| Compound | Space group | Method | Shear modulus (Hill average) [GPa] | Young's modulus (Hill average) [GPa] | Poisson's ratio (Hill average) | Vickers hardness (empirical estimate) [GPa] | Longitudinal speed of sound in a polycrystal [km/s] | Transverse speed of sound in a polycrystal [km/s] | observed |
|---|---|---|---|---|---|---|---|---|---|
| GeSi4 | Imma | PET-OMAD-S (machine-learned potential) | 48.03 | 120.9 | 0.258 | 7.253 | 7.014 | 4.005 | Si0.8Ge0.2 (alloy, Fd-3m): Young's modulus 141 GPa (polycrystal, n-type, spark plasma sintered, nanoindentation), Poisson's ratio 0.235 (polycrystal, n-type, ball milled and hot pressed), nanoindentation hardness 13.7 GPa (polycrystal, n-type, ball milled, spark plasma sintered) |